DFT results

| formula | space group | system | measured | functional | remark | result |
|---|---|---|---|---|---|---|
| Ge3SnSi2N8 | Pm | - | - | r²SCAN | - | ΔEf -0.39 eV/atom |
| (10-10)-oriented rhombohedral AgAl surface | R-3m, rhombohedral | 6.7-Å-thick slab | - | RPBE | - | work function φ 4.14 eV |
| monoclinic CoPt2Ni3 | C2/m, monoclinic | - | - | EAM (force field) | without LO-TO splitting | highest phonon wavenumber at q = 0 (without LO–TO splitting) 277 cm^-1 |
| tetragonal dipotassium tetrachloroplatinate | P4/mmm, tetragonal | neutral point defect V(Cl), supercell size: 28 atoms, reference: pure elements | - | GGA-PBEsol | - | formation enthalpy 3.02 eV |
| triclinic Mg2Cd2HgTe2Se3 | P1, triclinic | - | - | vdW-DF-cx | doubtful: it includes the strain energy of another functional's geometry | mixing enthalpy with respect to C2 Mg2Cd2HgTe5 and C2 Mg2Cd2HgSe5 16.99 meV atom⁻¹ |
| (001)-oriented orthorhombic Co2Ni3 surface | Immm, orthorhombic | 12.2-Å-thick slab | - | MEAM (force field) | - | surface energy 2.04 J/m^2 |
| AlInGa2S6 | R3 | neutral S vacancy (site 2 of 2), 30-atom cell, from the pure elements | - | GGA-PBE | doubtful: it includes the strain energy of another functional's geometry | formation enthalpy 1.83 eV |
| (110)-oriented cubic indium mononitride surface | - | 16.1-Å-thick slab | bulk InN (zincblende, F-43m): band gap 0.61 eV (direct) | AM05 | - | calculated direct gap Eg,dir 0.342 eV |
| V5B2Si | Fmmm | Hf substituting for V (3-fold site), 1 in 20 | - | r²SCAN | - | ΔE_sub 1.06 eV |
| In2GaAs2Sb | P3m1 | neutral In vacancy (next to 3 As and 1 Sb), 24-atom cell | - | RPBE | - | electronic density of states near the Fermi level (within about 0.4 eV) 0.390 states/eV per atom |
| alpha-ThSi2-type LaSi2 | I41/amd | (100) surface, 8.5 Å film | - | GGA-PBE | doubtful: it includes the strain energy of another functional's geometry | surface energy 0.99 J/m^2 |
| tetragonal Ba2SrPbO | P4/mmm, tetragonal | point defect Zr(Sr), +3.6% equibiaxial strain parallel to (001), Zr doping level 25% | - | RPBE | doubtful: the moment doesn't fit the electron count, so bands are partly filled on this k-mesh | net magnetic moment of the simulation cell (spin only) 0.768 μ_B; highest spin moment of any atom 0.803 μ_B |
| (010)-oriented monoclinic Nb2Se3 surface | P21/m, monoclinic | 5.2-Å-thick slab | - | r²SCAN | doubtful: it includes the strain energy of another functional's geometry | surface energy 0.71 J/m^2 |
| rhombohedral ordered Si0.5Ge0.5 | R-3m, rhombohedral | - | - | PET-OMat-S (machine-learned potential) | - | volume 22.0 Å3/atom |
| monoclinic TiCrV2O8 | C2/m, monoclinic | - | - | GGA-PBE | - | ρ_calc 3.757 g/cm^3; average nearest-neighbor distance ⟨dNN⟩ 1.772 Å; lattice parameter along the a axis 8.404 Å; unit-cell parameter b 5.642 Å; c 6.146 Å; β (conventional cell) 90.34 deg |
| (001)-oriented monoclinic titanium orthosilicate surface | P2/c, monoclinic | 8.9-Å-thick slab | - | rigid-ion Morse (force field) | - | surface energy 1.38 J/m^2 |
| PdNiSi | P31m | Cu substituting for Si (next to 3 Ni and 6 Pd), 1 in 9 | - | DFT-LDA | - | ΔE_sub 2.06 eV |
| GeSiN2O | Cm | (010) surface, 4.5 Å film | - | HSEsol | - | calculated direct gap Eg,dir 2.091 eV |
| (11-20)-oriented rhombohedral Y4AgHg2In surface | R-3m, rhombohedral | 10.3-Å-thick slab | - | DFT-LDA | - | calculated band gap 0.00 eV |
| rhombohedral Lu2Zn17 | R-3m, rhombohedral | point defect Cd(Zn) (10-fold site), 1 in every 34 substituted | - | PET-OMAD-S (machine-learned potential) | - | ΔE_sub 0.65 eV |
| tetragonal Co2AlFe | P4/mmm, tetragonal | - | - | r²SCAN | doubtful: the average over energy may be far from the value at the Fermi level itself, and can even change the other way | electronic density of states near the Fermi level (within about 0.4 eV) 0.326 states/eV per atom; spin polarization near the Fermi level 15.18 % |
| (001)-oriented orthorhombic Cu2MnSn surface | Cmcm, orthorhombic | 4.3-Å-thick slab | - | GGA-PBEsol | - | surface energy 1.17 J/m^2 |
| wurtzite ZnO | P63mc | N substituting for O, 25% N | undoped ZnO (P63mc): band gap 3.35 eV (300 K) | GGA-PBEsol | - | calculated widest DOS gap near the Fermi level EF 0.246 eV; calculated ε(lowest unoccupied) − ε(highest occupied) 0.000 eV |
| In4Te2SeS | - | two-dimensional structure | - | PBE0@PBE | doubtful | conduction band minimum below the vacuum level 3.73 eV |